With HSE06, we obtain for a Hg<sub>Sn</sub> center in rutile SnO<sub>2</sub> (charge +1, spin 1/2, about C2h symmetry, nucleus: Sn with 6 O at 2.05 to 2.11 Å, 3.65 Å from the atom with the most spin, mean of 4 alike) (remark: the isotropic part lacks core polarization) a smallest-magnitude ¹¹⁹Sn A-tensor principal component of 14.9 MHz, an intermediate-magnitude principal component of the tin-119 hyperfine interaction of 17.1 MHz and an A(¹¹⁹Sn) principal value (largest in magnitude) of 17.3 MHz.